First-principles data

Crystal; System; Functional; Remark; Transition level above valence band of orthorhombic HfO2 (+3/+2) [eV]
an O vacancy with added N near the interface of orthorhombic HfO2(100) on amorphous SiO2; 0.7 Å into the orthorhombic HfO2 from interface 1; HSE; "one site in one model; the defect moves or rebonds away from this site; includes a wider rearrangement of the stack; this method missed its lab check"; 2.27